First-principles data

DFT-r2SCAN gives In at the Σ3 (112)[1-10] symmetric tilt grain boundary in fcc Cu (substituting for Cu 3.2 Å from the boundary plane, one solute atom per 0.63 nm²) (remark: this method missed its lab check) a ΔE_seg (bulk Cu substitutional reference, negative = exothermic segregation) of -0.29 eV.